Relaxed structures from a DFT study of interstitial Cu at the Ga core of the Lomer edge dislocation in GaP (F-43m)

They can include metastable forms and reference structures, such as a clean host or a free molecule. Learned potentials proposed many of the starting structures, and made any amorphous part.

The defect in the dipole's cell (CuGa280P280, charge +2, net moment 1 μB), relaxed in r2SCAN:
561
Lattice="19.1433 -19.3605 -1.9294 19.1434 19.3605 1.9258 0 0 15.4207" pbc="T T T"
Ga 11.437 -1.092 -0.058
Ga 19.157 -17.301 -0.003
P 17.36 -15.864 -0.003
P 21.174 -15.915 -0.004
Ga 19.653 -11.762 -0.001
Ga 23.493 -11.796 0.002
Ga 15.91 -11.667 -0.002
Ga 12.149 -11.505 -0.003
P 25.499 -10.464 -0.001
P 21.593 -10.384 -0.001
P 10.21 -10.252 -0.004
P 14.079 -10.257 -0.003
P 17.816 -10.326 -0.002
Ga 8.293 -6.419 -0.006
Ga 12.126 -6.411 -0.005
Ga 15.874 -6.297 -0.003
Ga 19.601 -6.22 -0.002
Ga 23.458 -6.211 -0.001
Ga 27.383 -6.13 0.001
Ga 31.319 -6.131 0.002
P 10.206 -5.161 -0.007
P 6.458 -5.026 -0.006
P 13.95 -5.008 -0.005
P 17.665 -4.837 -0.001
P 21.477 -4.829 -0.001
P 25.361 -4.774 -0.001
P 33.341 -4.776 0
P 29.351 -4.661 0
Ga 8.935 -1.216 -0.032
Ga 5.194 -0.877 -0.009
Ga 15.146 -0.79 0.009
Ga 1.427 -0.727 -0.001
Ga 18.978 -0.716 0.001
Ga 22.849 -0.672 -0.001
Ga 35.85 -0.676 -0.003
Ga 26.791 -0.577 -0.001
Ga 31.911 -0.578 -0.002
P 7.316 0.503 0.05
P 18.78 -18.646 1.925
Ga 17.581 -14.504 1.925
Ga 21.392 -14.545 1.925
P 23.403 -13.197 1.928
P 19.54 -13.133 1.925
P 15.836 -12.99 1.925
Ga 10.212 -8.964 1.922
Ga 14.073 -8.966 1.922
Ga 17.823 -8.987 1.926
Ga 21.601 -8.995 1.927
Ga 25.491 -9.028 1.928
P 8.274 -7.706 1.919
P 12.145 -7.701 1.919
P 15.943 -7.612 1.924
P 19.692 -7.587 1.926
P 23.536 -7.616 1.927
P 27.42 -7.568 1.929
Ga 10.22 -3.871 1.906
Ga 6.578 -3.702 1.905
Ga 13.83 -3.676 1.903
Ga 17.484 -3.484 1.929
Ga 21.3 -3.456 1.927
Ga 25.232 -3.376 1.927
Ga 33.469 -3.378 1.927
Ga 29.35 -3.228 1.928
P 8.467 -2.406 1.919
P 11.94 -2.377 1.876
P 4.891 -2.15 1.944
P 15.516 -2.124 1.933
P 19.3 -2.066 1.928
P 23.156 -2.034 1.927
P 35.546 -2.036 1.926
P 27.159 -1.929 1.927
P 31.545 -1.931 1.926
Ga 12.604 1.842 1.935
Ga 3.867 2.017 1.929
Ga 16.559 2.017 1.929
Ga 20.407 2.059 1.927
Ga 24.186 2.118 1.926
Ga 34.522 2.119 1.924
Ga 27.704 2.577 1.924
Ga 31.001 2.575 1.924
P 10.228 2.983 1.941
P 5.973 3.344 1.934
P 14.455 3.342 1.935
P 18.395 3.447 1.929
P 22.206 3.495 1.926
P 25.763 3.775 1.924
P 32.943 3.774 1.924
P 29.354 4.123 1.923
Ga 8.28 7.412 1.927
Ga 12.166 7.435 1.947
Ga 16.078 7.562 1.936
Ga 19.912 7.593 1.928
Ga 23.654 7.69 1.924
Ga 27.416 7.854 1.923
P 10.214 8.879 1.933
P 14.08 8.911 1.939
P 17.975 8.975 1.931
P 21.746 9.031 1.925
P 25.484 9.1 1.922
Ga 23.678 13.047 1.923
Ga 16.099 13.146 1.93
Ga 19.95 13.128 1.926
P 18.08 14.528 1.927
P 21.887 14.508 1.924
Ga 7.851 1.887 1.955
Ga 8.296 -6.417 3.84
Ga 12.128 -6.413 3.843
Ga 15.867 -6.29 3.846
P 10.211 -5.16 3.826
P 6.474 -5.006 3.838
P 13.941 -4.993 3.834
Ga 11.43 -1.152 3.819
Ga 9.012 -1.139 3.834
Ga 5.308 -0.777 3.848
Ga 25.49 10.389 3.849
Ga 19.164 -17.299 3.852
P 17.363 -15.865 3.852
P 21.181 -15.915 3.852
Ga 19.654 -11.764 3.852
Ga 23.492 -11.799 3.855
Ga 15.908 -11.666 3.852
Ga 12.149 -11.505 3.851
P 25.494 -10.46 3.857
P 21.592 -10.385 3.853
P 10.21 -10.25 3.85
P 14.078 -10.254 3.851
P 17.817 -10.328 3.852
Ga 19.6 -6.221 3.854
Ga 23.459 -6.213 3.855
Ga 27.382 -6.131 3.858
Ga 31.319 -6.131 3.858
P 17.663 -4.837 3.855
P 21.477 -4.83 3.855
P 25.361 -4.774 3.855
P 33.342 -4.776 3.856
P 29.351 -4.661 3.856
Ga 15.117 -0.782 3.855
Ga 1.452 -0.716 3.853
Ga 18.965 -0.714 3.854
Ga 22.844 -0.671 3.854
Ga 35.86 -0.672 3.852
Ga 26.789 -0.577 3.854
Ga 31.915 -0.577 3.853
P 7.418 0.531 3.852
P 13.012 0.526 3.862
P 3.508 0.672 3.854
P 16.914 0.673 3.857
P 20.784 0.715 3.855
P 24.666 0.786 3.854
P 34.041 0.787 3.852
P 28.232 1.296 3.851
P 30.472 1.295 3.852
Ga 10.214 4.466 3.872
Ga 6.152 4.731 3.865
Ga 14.274 4.722 3.864
Ga 18.173 4.812 3.857
Ga 21.983 4.853 3.854
Ga 25.664 5.094 3.851
Ga 33.043 5.094 3.851
Ga 29.354 5.368 3.851
P 8.252 5.97 3.861
P 12.175 5.971 3.864
P 16.161 6.161 3.861
P 20.025 6.225 3.855
P 23.727 6.369 3.852
P 27.422 6.575 3.85
P 31.286 6.576 3.85
Ga 10.209 10.326 3.861
Ga 14.076 10.338 3.865
Ga 17.959 10.36 3.859
Ga 21.736 10.366 3.854
P 16.029 11.746 3.86
P 23.616 11.739 3.851
P 12.141 11.793 3.86
P 19.867 11.767 3.855
Ga 18.254 15.9 3.855
Ga 22.06 15.855 3.855
P 20.258 17.29 3.855
P 8.472 -2.438 5.732
P 11.947 -2.438 5.731
P 18.783 -18.646 5.779
Ga 17.58 -14.503 5.779
Ga 21.39 -14.544 5.778
P 23.403 -13.199 5.781
P 19.538 -13.132 5.779
P 15.835 -12.99 5.779
Ga 10.212 -8.961 5.776
Ga 14.071 -8.962 5.777
Ga 17.82 -8.985 5.777
Ga 21.6 -8.995 5.78
Ga 25.491 -9.031 5.787
P 8.277 -7.698 5.771
P 12.143 -7.694 5.774
P 15.939 -7.607 5.774
P 19.691 -7.587 5.781
P 23.536 -7.618 5.784
P 27.42 -7.57 5.786
Ga 10.211 -3.914 5.763
Ga 6.562 -3.713 5.776
Ga 13.861 -3.711 5.78
Ga 17.481 -3.485 5.782
Ga 21.297 -3.455 5.782
Ga 25.231 -3.375 5.782
Ga 33.472 -3.377 5.782
Ga 29.35 -3.228 5.783
P 4.915 -2.122 5.769
P 15.506 -2.12 5.782
P 19.293 -2.063 5.783
P 23.152 -2.033 5.782
P 35.552 -2.034 5.779
P 27.157 -1.929 5.782
P 31.547 -1.93 5.781
Ga 12.554 1.849 5.779
Ga 7.879 1.857 5.773
Ga 3.883 2.024 5.779
Ga 16.539 2.02 5.782
Ga 20.398 2.06 5.782
Ga 24.181 2.119 5.781
Ga 34.525 2.12 5.779
Ga 27.703 2.576 5.779
Ga 31.001 2.575 5.779
P 10.212 2.995 5.795
P 5.995 3.333 5.785
P 14.428 3.333 5.79
P 18.382 3.445 5.784
P 22.2 3.494 5.781
P 25.761 3.774 5.779
P 32.944 3.773 5.779
P 29.353 4.123 5.778
Ga 8.272 7.42 5.79
Ga 12.148 7.416 5.795
Ga 16.068 7.555 5.787
Ga 19.907 7.591 5.782
Ga 23.653 7.691 5.779
Ga 27.416 7.854 5.777
P 10.21 8.878 5.79
P 14.068 8.899 5.79
P 17.968 8.969 5.784
P 21.743 9.027 5.779
P 25.485 9.102 5.777
Ga 16.102 13.148 5.787
Ga 19.955 13.131 5.782
Ga 23.692 13.059 5.773
P 18.084 14.529 5.784
P 21.894 14.512 5.783
Ga 19.156 -17.301 7.706
P 17.359 -15.864 7.706
P 21.173 -15.915 7.704
Ga 19.65 -11.761 7.705
Ga 23.489 -11.795 7.704
Ga 15.907 -11.665 7.706
Ga 12.148 -11.503 7.705
P 25.499 -10.468 7.717
P 21.59 -10.383 7.707
P 14.077 -10.253 7.705
P 17.814 -10.324 7.705
P 10.211 -10.248 7.703
Ga 8.296 -6.421 7.702
Ga 12.126 -6.417 7.706
Ga 15.876 -6.302 7.708
Ga 19.601 -6.222 7.709
Ga 23.458 -6.212 7.71
Ga 27.382 -6.131 7.712
Ga 31.319 -6.132 7.712
P 10.209 -5.161 7.705
P 6.465 -5.02 7.699
P 13.95 -5.009 7.709
P 17.662 -4.837 7.709
P 21.475 -4.829 7.709
P 25.36 -4.774 7.71
P 33.342 -4.776 7.709
P 29.351 -4.661 7.711
Ga 8.888 -1.284 7.705
Ga 11.537 -1.28 7.701
Ga 5.306 -0.793 7.696
Ga 15.112 -0.793 7.712
Ga 1.457 -0.717 7.707
Ga 18.958 -0.715 7.71
Ga 22.84 -0.671 7.709
Ga 35.862 -0.672 7.706
Ga 26.787 -0.577 7.709
Ga 31.915 -0.577 7.708
P 7.452 0.522 7.699
P 12.971 0.524 7.713
P 3.517 0.672 7.704
P 16.9 0.675 7.711
P 20.777 0.715 7.709
P 24.663 0.786 7.709
P 34.042 0.787 7.706
P 28.231 1.296 7.706
P 30.471 1.295 7.707
Ga 10.208 4.461 7.729
Ga 6.15 4.727 7.707
Ga 14.269 4.719 7.717
Ga 18.17 4.811 7.711
Ga 21.982 4.853 7.708
Ga 25.663 5.094 7.706
Ga 33.042 5.095 7.706
Ga 29.354 5.368 7.706
P 8.249 5.967 7.719
P 12.169 5.965 7.724
P 16.157 6.158 7.714
P 20.022 6.224 7.709
P 23.726 6.369 7.706
P 27.422 6.575 7.705
P 31.285 6.576 7.705
Ga 10.208 10.321 7.719
Ga 14.07 10.329 7.717
Ga 17.957 10.358 7.709
Ga 21.739 10.368 7.704
Ga 25.494 10.394 7.702
P 16.025 11.741 7.713
P 23.62 11.744 7.699
P 12.14 11.79 7.716
P 19.866 11.764 7.706
Ga 18.262 15.904 7.709
Ga 22.08 15.873 7.702
P 20.268 17.296 7.706
P 18.761 -18.648 9.632
Ga 17.575 -14.503 9.633
Ga 21.381 -14.544 9.628
P 23.394 -13.191 9.63
P 19.533 -13.129 9.632
P 15.832 -12.988 9.633
Ga 10.211 -8.964 9.633
Ga 14.072 -8.965 9.634
Ga 17.823 -8.988 9.636
Ga 21.601 -8.996 9.636
Ga 25.49 -9.029 9.64
P 8.275 -7.704 9.63
P 12.144 -7.699 9.634
P 15.943 -7.612 9.637
P 19.692 -7.588 9.637
P 23.536 -7.617 9.638
P 27.421 -7.569 9.64
Ga 10.208 -3.913 9.647
Ga 6.556 -3.72 9.625
Ga 13.854 -3.704 9.636
Ga 17.48 -3.485 9.637
Ga 21.297 -3.455 9.637
Ga 25.23 -3.375 9.637
Ga 33.468 -3.378 9.636
Ga 29.349 -3.228 9.637
P 4.885 -2.153 9.601
P 15.506 -2.119 9.641
P 19.294 -2.064 9.637
P 23.152 -2.034 9.636
P 35.546 -2.036 9.633
P 27.157 -1.929 9.636
P 31.545 -1.931 9.635
Ga 7.853 1.856 9.627
Ga 3.867 2.017 9.633
Ga 16.545 2.017 9.643
Ga 20.401 2.059 9.638
Ga 24.182 2.118 9.636
Ga 34.521 2.119 9.633
Ga 27.703 2.577 9.634
Ga 31 2.575 9.634
P 5.979 3.331 9.629
P 14.433 3.33 9.641
P 18.386 3.444 9.638
P 22.201 3.494 9.636
P 25.761 3.775 9.633
P 32.942 3.774 9.633
P 29.352 4.123 9.633
Ga 16.073 7.558 9.638
Ga 19.91 7.592 9.634
Ga 23.655 7.692 9.632
Ga 27.417 7.856 9.631
P 10.211 8.871 9.65
P 14.067 8.895 9.646
P 17.971 8.972 9.636
P 21.746 9.03 9.63
P 25.486 9.104 9.629
Ga 16.101 13.146 9.638
Ga 19.952 13.129 9.63
Ga 23.682 13.05 9.629
P 18.082 14.528 9.634
P 21.891 14.51 9.622
P 8.465 -2.442 9.675
P 11.938 -2.427 9.681
Ga 12.57 1.834 9.659
P 10.206 2.967 9.657
Ga 8.278 7.402 9.654
Ga 12.148 7.407 9.655
Ga 5.23 -0.838 11.524
P 7.317 0.45 11.487
Ga 6.138 4.737 11.537
Ga 22.057 15.853 11.548
Ga 19.126 -17.304 11.561
P 17.341 -15.861 11.562
P 21.122 -15.904 11.561
Ga 19.654 -11.764 11.562
Ga 23.494 -11.797 11.563
Ga 15.909 -11.667 11.562
Ga 12.149 -11.504 11.562
P 25.499 -10.464 11.567
P 21.593 -10.386 11.563
P 10.21 -10.25 11.561
P 14.078 -10.255 11.562
P 17.817 -10.328 11.563
Ga 8.291 -6.426 11.561
Ga 12.129 -6.419 11.566
Ga 15.871 -6.296 11.564
Ga 19.6 -6.221 11.564
Ga 23.457 -6.211 11.565
Ga 27.382 -6.13 11.566
Ga 31.319 -6.131 11.566
P 10.207 -5.174 11.573
P 6.46 -5.027 11.552
P 13.945 -5.003 11.569
P 17.663 -4.837 11.565
P 21.476 -4.829 11.564
P 25.36 -4.774 11.565
P 33.341 -4.776 11.564
P 29.351 -4.661 11.565
Ga 8.989 -1.156 11.59
Ga 11.42 -1.13 11.591
Ga 15.121 -0.783 11.57
Ga 1.426 -0.725 11.56
Ga 18.969 -0.715 11.565
Ga 22.846 -0.672 11.564
Ga 35.849 -0.675 11.561
Ga 26.789 -0.577 11.563
Ga 31.91 -0.578 11.563
P 13.032 0.527 11.582
P 3.472 0.66 11.553
P 16.924 0.669 11.566
P 20.789 0.713 11.564
P 24.668 0.785 11.563
P 34.033 0.786 11.56
P 28.231 1.297 11.561
P 30.47 1.295 11.562
Ga 10.234 4.405 11.594
Ga 14.294 4.721 11.567
Ga 18.182 4.812 11.565
Ga 21.987 4.854 11.563
Ga 25.665 5.095 11.56
Ga 33.04 5.095 11.56
Ga 29.354 5.369 11.56
P 8.261 5.936 11.59
P 12.178 5.949 11.589
P 16.172 6.166 11.563
P 20.03 6.228 11.562
P 23.73 6.371 11.56
P 27.423 6.577 11.559
P 31.284 6.578 11.559
Ga 10.21 10.323 11.573
Ga 14.074 10.333 11.569
Ga 17.958 10.358 11.563
Ga 21.735 10.364 11.559
Ga 25.491 10.39 11.558
P 16.027 11.743 11.566
P 23.615 11.738 11.555
P 12.141 11.791 11.569
P 19.866 11.765 11.559
Ga 18.254 15.9 11.562
P 20.257 17.29 11.557
Ga 7.347 1.679 13.443
P 18.764 -18.648 13.491
Ga 17.578 -14.504 13.49
Ga 21.386 -14.544 13.493
P 23.402 -13.193 13.493
P 19.536 -13.13 13.491
P 15.834 -12.989 13.49
Ga 10.211 -8.965 13.489
Ga 14.074 -8.967 13.491
Ga 17.823 -8.988 13.49
Ga 21.602 -8.996 13.491
Ga 25.49 -9.027 13.494
P 8.273 -7.707 13.49
P 12.145 -7.703 13.492
P 15.943 -7.612 13.49
P 19.693 -7.588 13.492
P 23.536 -7.616 13.492
P 27.421 -7.568 13.494
Ga 10.207 -3.886 13.491
Ga 6.553 -3.734 13.484
Ga 13.841 -3.69 13.498
Ga 17.481 -3.482 13.493
Ga 21.299 -3.455 13.492
Ga 25.232 -3.375 13.492
Ga 33.466 -3.379 13.492
Ga 29.349 -3.228 13.493
P 8.436 -2.445 13.475
P 11.943 -2.41 13.487
P 4.88 -2.164 13.463
P 15.513 -2.122 13.495
P 19.299 -2.065 13.493
P 23.155 -2.034 13.492
P 35.542 -2.037 13.489
P 27.158 -1.929 13.491
P 31.543 -1.931 13.491
Ga 12.725 1.885 13.509
Ga 3.777 2.006 13.484
Ga 16.604 2.019 13.496
Ga 20.424 2.059 13.492
Ga 24.192 2.118 13.491
Ga 34.51 2.118 13.489
Ga 27.705 2.577 13.489
Ga 30.997 2.575 13.489
P 5.834 3.395 13.488
P 14.548 3.362 13.499
P 18.427 3.452 13.494
P 22.217 3.497 13.491
P 25.766 3.776 13.489
P 32.936 3.776 13.488
P 29.352 4.125 13.488
Ga 8.277 7.41 13.503
Ga 12.158 7.42 13.504
Ga 16.076 7.558 13.494
Ga 19.911 7.591 13.491
Ga 23.655 7.691 13.488
Ga 27.416 7.855 13.488
P 10.213 8.874 13.5
P 14.074 8.902 13.497
P 17.973 8.973 13.492
P 21.745 9.029 13.488
P 25.485 9.103 13.486
Ga 23.678 13.046 13.483
Ga 16.099 13.146 13.493
Ga 19.949 13.126 13.487
P 18.08 14.527 13.49
P 21.886 14.506 13.48
P 10.489 2.952 13.592
Cu 9.486 1.14 14.524
P 13.074 0.535 15.425
P 3.48 0.667 15.421
P 16.938 0.671 15.424
P 20.795 0.714 15.421
P 24.671 0.786 15.419
P 34.034 0.786 15.417
P 28.232 1.297 15.417
P 30.471 1.295 15.417
Ga 6.152 4.739 15.445
Ga 14.308 4.731 15.432
Ga 18.188 4.814 15.423
Ga 21.99 4.854 15.419
Ga 25.666 5.095 15.417
Ga 33.042 5.095 15.416
Ga 29.355 5.368 15.416
P 8.276 5.946 15.42
P 12.215 5.995 15.446
P 16.183 6.172 15.429
P 20.035 6.229 15.421
P 23.731 6.371 15.416
P 27.423 6.576 15.416
P 31.286 6.576 15.415
Ga 10.211 10.325 15.426
Ga 14.075 10.335 15.425
Ga 17.958 10.358 15.421
Ga 21.735 10.365 15.416
Ga 25.488 10.389 15.416
P 16.027 11.744 15.422
P 23.614 11.739 15.414
P 12.142 11.792 15.424
P 19.865 11.766 15.418
Ga 22.049 15.848 15.411
Ga 18.25 15.898 15.419
P 20.251 17.288 15.415
Ga 10.297 4.476 15.46
